DFT results

## Sr3BN3 (space group No. 123)
r2SCAN+SOC results
remark: doubtful
directionally averaged hole effective mass (harmonic mean): 0.616 m₀

## NaAgCdGeSe4 (space group No. 82)
r2SCAN results
remark: doubtful
directionally averaged hole effective mass (harmonic mean): 0.379 m₀

## CsK2Ac3Te6 (space group No. 12)
HSE06 results
directionally averaged hole effective mass (harmonic mean): 0.482 m₀
mixing enthalpy with respect to R-3m CsAcTe2 and R-3m KAcTe2: 10.27 meV per atom

## SrY2F8 (space group No. 12)
r2SCAN results
directionally averaged hole effective mass (harmonic mean): 4.006 m₀

## Sr2HfSe4 (space group No. 139)
r2SCAN results
directionally averaged hole effective mass (harmonic mean): 0.668 m₀

## CaGeAs2 (space group No. 122)
OFR2 results
directionally averaged hole effective mass (harmonic mean): 0.252 m₀

## Cu3ScAl2O6 (space group C2/m)
PBEsol results
remark: doubtful
directionally averaged hole effective mass (harmonic mean): 3.434 m₀

## CaZnAsF (space group No. 129)
HLE17 results
remark: doubtful
directionally averaged hole effective mass (harmonic mean): 0.487 m₀

## K2Au2Se3S (space group No. 38)
optB88-vdW results
directionally averaged hole effective mass (harmonic mean): 1.768 m₀

## NbRuBi (space group No. 216)
OFR2 results
directionally averaged hole effective mass (harmonic mean): 0.655 m₀

## Zr2TiS3H3I3 (space group No. 8)
r2SCAN+D3(BJ)-ATM results
directionally averaged hole effective mass (harmonic mean): 1.140 m₀

## TiSiO4 (space group No. 119)
PBEsol+U results
remark: doubtful
directionally averaged hole effective mass (harmonic mean): 3.527 m₀